Formula & Symmetry & Case & Method & Calculated smallest direct gap [eV] & observed \\
\hline
HfPt2S3Se3 & Cm & sheet, 2 layers & HSE03 & 1.369 & - \\
GaAl$_{2}$As$_{3}$(110) slab & Cmc2$_{1}$, No. 36 & 12.0 Å thick layer & HLE17 & 2.224 & - \\
Rb$_{2}$PdH$_{4}$ & P4$_{2}$/mnm, No. 136 & - & BEEF-vdW & 3.070 & - \\
Li$_{2}$O(101) slab & P4$_{2}$/mnm, No. 136 & 12.4 Å thick layer & HISS & 4.714 & - \\
Cu$_{2}$O$_{3}$(010) slab & Fdd2, No. 43 & 14.9 Å thick layer & DFT-HSE06 & 1.550 & - \\
ordered InP$_{0.5}$As$_{0.5}$(100) slab & Pmn2$_{1}$, No. 31 & 8.5 Å thick layer & DFT-HSE06 & 1.715 & - \\
Pb$_{2}$Sn$_{2}$SeTe$_{3}$(010) slab & C2/m, No. 12 & 11.1 Å thick layer & HISS & 0.448 & - \\
Al$_{2}$Se$_{3}$(110) slab & Imm2, No. 44 & 10.9 Å thick layer & TASK & 3.325 & bulk Al2Se3 (defect wurtzite, P63mc): band gap 3.1 eV (300 K) \\
Mg2Nb2O7 & C2/m & (010) surface, 4.4 Å film & r²SCAN+rVV10 & 4.228 & - \\
BaLaNO(010) slab & Pca2$_{1}$, No. 29 & 8.6 Å thick layer & HISS & 1.490 & - \\
Hf2ZrS4Se2 & C2 & sheet, 1 layer & HSEsol & 2.350 & - \\
ordered In$_{0.2}$Al$_{0.8}$Sb(100) slab & I$\bar{4}$, No. 82 & 19.7 Å thick layer & DFT-HSE06 & 0.924 & - \\